Computed values

crystal	symmetry	system	expt.	functional	remark	result
orthorhombic CsAcHgTe3	Cmcm, No. 63	-	-	mBJ	-	theoretical excess of the least direct gap over the band gap in mBJ 0.00 eV
Ba2ScPaO6	Fm-3m	species: Pa2O5, start: crystal	-	r2SCAN meta-GGA	-	energy to give off solid Pa2O5 3.86 eV per formula unit of Pa₂O₅; mass that the first step gives off as Pa2O5 41.9 %
rhombohedral UMo2Ir9	R-3m, No. 166	-	-	r2SCAN meta-GGA	-	volume 15.0 Å³/atom
rhombohedral Ca2Ni3F12	R-3, No. 148	-	-	PBE+U	the magnetic order is undecided	largest atomic moment 1.76 μB; magnetisation 0.20 T; lead of parallel spins over the best other order 0.0 meV per magnetic atom
tetragonal Tl3NbTe4	I-42m, No. 121	-	-	HSE06 hybrid DFT	-	theoretical band gap 0.00 eV
Sr2LuTaO6	R-3	-	-	HSE06 hybrid DFT	-	net moment 0.00 μB/atom
Ba2ZrS4	I4/mmm	-	-	r²SCAN+rVV10	-	density 4.23 g/cm³; energy above competing phases -2 meV/atom; cohesive energy 5.50 eV/atom
rhombohedral Ba3Sc4O9	R-3m, No. 166	-	-	HSE06 hybrid DFT	-	theoretical least direct gap 5.24 eV
monoclinic Y2ThGeSe3	Cc, No. 9	-	-	r²SCAN+rVV10	-	net moment 0.00 μB/atom
monoclinic Rb2AgAuTe2	P2/m, No. 10	-	-	HSE06 hybrid DFT	-	theoretical least direct gap 1.83 eV
Mn2F5	C2/m	-	Mn2F5 (phase not stated): density 3.93 g/cm³ (powder, X-ray density from the cell, X-ray diffraction)	PBE+U	-	density 3.09 g/cm³
rhombohedral cesium triiodogermanate	R3m, No. 160	-	-	rev-vdW-DF2	-	net moment 0.00 μB/atom